Simulation summary

formula	case	theory	remark	log₁₀ of the equilibrium fractional surface coverage of the undissociated molecule at 250 °C, reactions excluded
amorphous SiO2 with 4.1 OH per nm²	HfI4 adsorbed on a full inhibitor layer of butylphosphonic acid (bound by BuPO3H2 + OH* → PC4H10O3* + H2O; 3.4 per nm²), less one molecule per cell,, 1.45 nm² cell, gas at 10 Pa	transition-state theory on ωB97M-V//r²SCAN+rVV10	not checked against measurements; one patch of a glass that a learned potential made; the slab has a lower form; with estimated vibrations	0.0